DFT results

Li4TeO5 (space group P-1) (ion: Cu, by: interstitial, directions: 1) was studied in HSE06 (on a learned potential's structures, which DFT didn't relax again where its forces were small, with any size correction from that potential's own relaxations, and in HSE06's lattice), where its HSE06-calculated migration energy Em of Cu_i along the easiest route equals 0.61 eV.

Within HSE06 (on a learned potential's structures, which DFT didn't relax again where its forces were small, with any size correction from that potential's own relaxations, and in HSE06's lattice), divanadium trioxide (space group C2/c) (ion: Cu, by: interstitial, directions: 1) is found to have a HSE06-calculated migration energy Em of Cu_i along the easiest route of 2.44 eV.

cubic trihafnium tetranitride was studied in HSE06 (on a learned potential's structures, which DFT didn't relax again where its forces were small, with any size correction from that potential's own relaxations, and in HSE06's lattice), where its HSE06-calculated migration energy Em of Cu_i along the easiest route equals 1.98 eV.

CaSn2O5 (space group Cmcm) (ion: Cu, by: interstitial, directions: 1) was studied in HSE06 (on a learned potential's structures, which DFT didn't relax again where its forces were small, with any size correction from that potential's own relaxations, and in HSE06's lattice) (remark: here with no correction for the supercell's size), where its HSE06-calculated migration energy Em of Cu_i along the easiest route equals 1.30 eV.